DFT results

## P-3m1 ZrS2(0001) on P42/mnm SnO2(110), fit 2
r2SCAN+rVV10 results
work of separation: 0.220 J/m²
shortest distance across: 1.68 Å
interface dipole: -0.319 eV

## Pn-3m Cu2O(111) on Pnma CaH2(001)
r2SCAN+rVV10 results
work of separation: 1.38 J/m²
shortest distance across: 1.50 Å
interface dipole: 1.64 eV

## Pd5B2(100) on a Ru(0001) substrate, lattice match 4
r2SCAN+rVV10 results
work of separation: 3.85 J/m²
shortest distance across: 2.11 Å
contact potential: -0.320 eV

## P-3m1 MgCl2(0001) on R-3m KTbS2(10-14)
r2SCAN+rVV10 results
work of separation: 0.195 J/m²
shortest distance across: 3.25 Å
interface dipole: -0.217 eV

## Au(111)–MgAl2O4(001) interface
r2SCAN+rVV10 results
remark: this method failed a lab check: a work of adhesion's change between two substrates
work of separation: 0.680 J/m²
work of adhesion (at most twice the metal's surface energy): 0.682 J/m²
contact angle: 116 degrees

## Ni3C(01-12) on a NiSi(001) substrate
r2SCAN+rVV10 results
work of separation: 4.18 J/m²
shortest distance across: 2.18 Å
contact potential: 0.00221 eV

## ScB2(10-11) on a ZrNi3(0001) substrate
r2SCAN+rVV10 results
work of separation: 3.91 J/m²
shortest distance across: 2.12 Å
contact potential: -0.888 eV

## Li2S(111) on an AlP(111)A substrate, lattice match 2
r2SCAN+rVV10 results
work of separation: 1.12 J/m²
shortest distance across: 2.40 Å
interface dipole: -1.96 eV

## Ti5Al2C3(0001) on a Ta2C(0001) substrate
r2SCAN+rVV10 results
work of separation: 5.28 J/m²
shortest distance across: 2.98 Å
contact potential: -0.284 eV

## BaZrO3(110) on a Gd2Ti2O7(110) substrate
r2SCAN+rVV10 results
work of separation: 1.46 J/m²
shortest distance across: 1.80 Å
interface dipole: 0.429 eV

## In(110) on an Os(0001) substrate
r2SCAN+rVV10 results
work of separation: 2.92 J/m²
shortest distance across: 2.74 Å
contact potential: -1.41 eV

## NiSi(111) on a Ni3Sn4(001) substrate
r2SCAN+rVV10 results
work of separation: 2.87 J/m²
shortest distance across: 2.25 Å
contact potential: 0.0649 eV